First-principles data

compound, symmetry, case, theory, remark, result
SnReSSe3, Pm, -, HSE06 hybrid DFT, -, density of states within about 0.2 eV of the Fermi level 0.324 states/eV per atom; spin polarisation near the Fermi level 19.58 %; largest spin moment on one atom 1.734 μB
TaCu, Pm-3m, -, HSE06 hybrid DFT, -, density of states within about 0.2 eV of the Fermi level 0.209 states/eV per atom
W2B (ditungsten boride), I4/mcm, at 9 GPa, DFT (PBEsol), -, density of states within about 0.2 eV of the Fermi level 0.565 states/eV per atom
TaRhCu2Ni2, Imm2, -, HSE06 hybrid DFT, -, density of states within about 0.2 eV of the Fermi level 0.445 states/eV per atom; shear modulus (Hill average) 90.14 GPa; Young's modulus (Hill average) 238.3 GPa; Poisson's ratio (Hill average) 0.322; longitudinal speed of sound in a polycrystal 5.366 km/s; transverse speed of sound in a polycrystal 2.751 km/s
Rh4CuAl5, P4/mmm, "biaxial ε∥ = -2.4%, (001) plane", SOGGA11, doubtful, density of states within about 0.2 eV of the Fermi level 0.281 states/eV per atom
BaSr2Cu4, Immm, lattice fixed to that of BaSr2Ag4, DFT (PBEsol), -, density of states within about 0.2 eV of the Fermi level 0.535 states/eV per atom
HfFe2, Fd-3m, spins parallel, DFT (PBEsol), -, density of states within about 0.2 eV of the Fermi level 0.811 states/eV per atom; spin polarisation near the Fermi level -4.07 %; largest spin moment on one atom 1.725 μB
AuGe4GaSb4, P2, at 3 GPa, WC, -, density of states within about 0.2 eV of the Fermi level 0.426 states/eV per atom
TaAsS, Immm, -, vdW-DF3-opt1, -, density of states within about 0.2 eV of the Fermi level 0.629 states/eV per atom
rock salt gallium(II) telluride, Fm-3m, -, HSE06 hybrid DFT, -, density of states within about 0.2 eV of the Fermi level 0.387 states/eV per atom; mean Fermi velocity 11.68 10⁵ m/s
MoTiSiC3, P3m1, -, WC, -, density of states within about 0.2 eV of the Fermi level 0.443 states/eV per atom
FePtSi, P63/mmc, -, DFT-LDA, -, density of states within about 0.2 eV of the Fermi level 1.080 states/eV per atom; spin polarisation near the Fermi level -54.77 %; largest spin moment on one atom 2.086 μB
IrPb2, Fm-3m, lattice fixed to that of IrSn2, OFR2, -, density of states within about 0.2 eV of the Fermi level 0.359 states/eV per atom; mean Fermi velocity 8.452 10⁵ m/s
IrCuAl2, Cmme, at 3 GPa, HSE12s+SOC, -, density of states within about 0.2 eV of the Fermi level 0.051 states/eV per atom
TiFe2Zn, P4/mmm, -, DFT-LDA, -, density of states within about 0.2 eV of the Fermi level 1.062 states/eV per atom; mean Fermi velocity 1.807 10⁵ m/s; spin polarisation near the Fermi level -58.87 %; largest spin moment on one atom 1.560 μB
HfZr4Hg, P4/mmm, -, HSE06 hybrid DFT, -, density of states within about 0.2 eV of the Fermi level 0.805 states/eV per atom
SnCdSeTe, Pmmm, at 2 GPa, HLE17, -, density of states within about 0.2 eV of the Fermi level 0.138 states/eV per atom
TlInTe, C2/m, -, DFT (PBEsol), -, density of states within about 0.2 eV of the Fermi level 0.161 states/eV per atom
ScNi2Sb, Fm-3m, -, LDA (VWN), -, density of states within about 0.2 eV of the Fermi level 0.481 states/eV per atom; mean Fermi velocity 3.765 10⁵ m/s
MgTiPd2, Cmmm, -, r2SCAN meta-GGA, -, density of states within about 0.2 eV of the Fermi level 0.681 states/eV per atom
Ir7Cd, Fm-3m, -, WC, doubtful, density of states within about 0.2 eV of the Fermi level 0.806 states/eV per atom
Zr4FeIr3, I4/mmm, -, rev-vdW-DF2, -, density of states within about 0.2 eV of the Fermi level 0.752 states/eV per atom; spin polarisation near the Fermi level 18.08 %; largest spin moment on one atom 1.596 μB
La2InO2, I4/mmm, -, HSE06 hybrid DFT, -, density of states within about 0.2 eV of the Fermi level 0.531 states/eV per atom
HfZr2Rh3, Immm, -1% biaxial strain in the (001) plane, r2SCAN meta-GGA, -, "density of states within about 0.2 eV of the Fermi level 0.382 states/eV per atom; energy relative to the unstrained cell 3.449 meV/atom; mean in-plane stress, positive in tension -3.074 GPa"